Neutral antisite Mg on the Cu sublattice in Mg₇CuO₈ in #123 (64-atom cell) was studied in PBEsol, where its electronic density of states near the Fermi level (within about 0.4 eV) equals 0.148 states/eV per atom. Within r2SCAN, BaSrBi₄S₁₂ in #12 (remark: doubtful) is found to have a hole effective mass m_h* harmonically averaged over directions of 2.440 m₀. Within r2SCAN, VCo2Ga3 in P4/mmm is found to have a heat of formation of -0.18 eV per atom. A neutral C interstitial in Sc3CoAl3Sn2 in P31m (27-atom cell, from the pure elements) was studied in HSE06 (remark: doubtful: it includes the strain energy of another functional's geometry), where its formation energy E_f equals 0.84 eV. Within r2SCAN, In incorporated on the Ag sublattice in SrMg₉Ag₂ in #191 (1 in 12) is found to have an electronic density of states near the Fermi level (within about 0.4 eV) of 0.367 states/eV per atom. Li6LaCeBi4 in C2/m was studied in PBEsol, where its mean bond length at the Ce site for 14-fold coordination equals 3.542 Å and its mean bond length at the La site for 14-fold coordination equals 3.555 Å. Within AM05, BaAu₄As₂(010) surface in #12 (13.2 Å film) (remark: doubtful: it includes the strain energy of another functional's geometry) is found to have a surface formation energy of 0.81 J/m². Sc₄Cu₂ZnAl(112̄0) surface in #166 (9.3 Å film) was studied in HSE06, where its electronic density of states near the Fermi level (within about 0.2 eV) equals 0.652 states/eV per atom.